| compound | symmetry | case | functional | remark | result |
|---|---|---|---|---|---|
| molybdenum | Im-3m | Ta_Mo + H_i defect complex, supercell with 108 lattice sites | PBEsol on rescaled r2SCAN geometries | not checked against measurements | binding energy of the lowest-energy configuration found (positive = attractive) 0.050 eV |
| ruthenium | P63/mmc | Cu_Ru + O_i defect complex, cell with 96 lattice sites, defect–defect distance 2.83 Å, 3 bridging host atoms, O 4-fold coordinated to Ru | PBEsol on rescaled r2SCAN geometries | not checked against measurements; the interaction reaches far, so further shells and periodic images may matter; may not be converged with the k-mesh | Eb (positive if bound) 0.019 eV |
| copper | Fm-3m | complex of two magnesium atoms replacing two copper atoms, 108-site supercell, pair separation 2.71 Å, lattice-site separation 2.53 Å, 4 common host neighbors | PBEsol on rescaled r2SCAN geometries | the same calculation in r2SCAN missed its lab check on indium's pairs in Cu and Ag | Eb (positive if bound) -0.159 eV |